DFT results

Mg<sub>2</sub>SrBa<sub>3</sub>Si<sub>4</sub>O<sub>14</sub> [#8], at 300 K by r²SCAN → lattice heat conductivity 2.7 W m⁻¹ K⁻¹, isotopically pure lattice thermal conductivity 2.7 W m⁻¹ K⁻¹, phonon thermal conductivity κ<sub>ph</sub> in grains of size 100 nm 2.0 W m⁻¹ K⁻¹, thermal diffusivity due to phonons 1.4 mm²/s, volumetric heat capacity at constant volume 1.97 MJ/(m³ K), mode-heat-capacity-weighted average anharmonic linewidth as a percentage of frequency 2.2